Simulation summary

Crystal; Symmetry; System; Functional; Remark; Result; observed
rhombohedral HgNiF6; #148; -; TASK; -; calculated Eg^dir 1.707 eV; -
rhombohedral Nb3ZrSe8; #166; +2.4% biaxial strain in the (0001) plane; rev-vdW-DF2; -; "N(E) within ~0.4 eV of EF 0.567 states/eV per atom; strain energy per atom 10.28 meV per atom; mean biaxial stress (tension positive) 3.004 GPa"; -
orthorhombic Al3InP2As2; #35; -; r2SCAN meta-GGA; -; formation enthalpy -0.60 eV atom⁻¹; -
monoclinic MnAg2F6; #12; -; HSE06 hybrid DFT; doubtful; CBM effective mass 1.48 m₀; -
trigonal ZnPbMg2S4; #156; -; PBEsol+D3(BJ); doubtful; harmonic average of the effective mass of holes over crystal directions 1.549 m₀; -
tetragonal Hf5Te4; #87; -0.5% biaxial strain in the (001) plane; r2SCAN meta-GGA; -; (001) out-of-plane strain 0.510 %; -
orthorhombic VZrHf2N4; #47; -; HSE06 hybrid DFT; without LO-TO splitting; top zone-centre optical mode 569 cm-1; -
tetragonal sodium bismuth sulfide (NaBiS2); #141; -; GGA-PBEsol; -; mean atomic volume 23.0 Å^3/atom; -
KAlTe2; P42/m; +1.5% biaxial strain in the (001) plane; SOGGA; -; "harmonic average of the effective mass of holes over crystal directions 0.855 m₀; strain energy per atom 0.692 meV per atom; mean biaxial stress (tension positive) 0.170 GPa"; -
rhombohedral ordered Ba0.5Sr0.5Cd; #160; on the lattice of BaSrZn2; r2SCAN meta-GGA; -; "⟨dNN⟩ 3.066 angstrom; average Cd-site bond length (3 nearest neighbors) 2.654 angstrom"; -
tetragonal MoZr4N4; #87; +1.5% biaxial strain in the (001) plane; MS-PBEl; -; mean atomic volume 13.1 Å^3/atom; -
cubic InCuPdTi; #216; -; PET-OMat-S (machine-learned potential); -; mean atomic volume 16.1 Å^3/atom; -
rhombohedral Li2SiSO6; #146; -; GGA-PBEsol; -; "lowest Γ-point phonon frequency excluding acoustic modes (imaginary reported as negative) 290.6 cm-1; relative permittivity εr (electronic contribution, averaged over directions) 3.227; long-wavelength index of refraction (isotropic average) 1.796; refractive index difference ne − no -0.145"; -
trigonal Na2TeF6; #162; P-31m order with 67% unlike pairs; HSE06 hybrid DFT; -; calculated band-gap energy 5.40 eV; -
monoclinic SnGe5SeTe5; #8; -; r2SCAN meta-GGA; -; mean atomic volume 28.2 Å^3/atom; -
trigonal Ga2B4N5As; #156; -; OFR2; -; N(E) within ~0.4 eV of EF 0.128 states/eV per atom; -
monoclinic Cd2BeTe2Se; #8; on the lattice of BeZn2Te2Se; HSE06 hybrid DFT; -; calculated Eg^dir 1.773 eV; -
trigonal SnTi2HfS8; #156; -; r2SCAN-L; doubtful: it includes the strain energy of another functional's geometry; formation enthalpy -1.29 eV atom⁻¹; -
triclinic C8H22N2O20; #2; at 3 GPa; rVV10; doubtful; harmonic average of the effective mass of holes over crystal directions 2.654 m₀; -
tetragonal AlAuTa2; #139; -; PET-MAD-S 1.6 (machine-learned potential); -; lowest Γ-point phonon frequency excluding acoustic modes (imaginary reported as negative) 88.77 cm-1; -
monoclinic ordered Ge1.5Si1.5C; #6; +1.5% biaxial strain in the (001) plane, other dimensions held; GFN1-xTB (tight binding); -; "N(E) within ~0.2 eV of EF 0.146 states/eV per atom; strain energy per atom 5.482 meV per atom; mean biaxial stress (tension positive) 3.237 GPa"; -
C22H12S4; P-1; -; HSE06+D3(BJ); doubtful: the cell isn't fully relaxed; calculated band-gap energy 2.26 eV; -
L10 MnPt; -; +0.75% uniaxial strain along [100]; GGA-PBEsol; doubtful: the run may have ended in a false, metastable or unconverged electronic or spin state; "N(E) within ~0.4 eV of EF 0.625 states/eV per atom; highest spin moment of any atom 3.519 μ_B"; unstrained MnPt (tetragonal, P4/mmm): ordered moment = 4.3 μB (for Mn, 290 K)
trigonal SiSb4Se7; #164; -; BEEF-vdW; -; formation enthalpy -0.19 eV atom⁻¹; -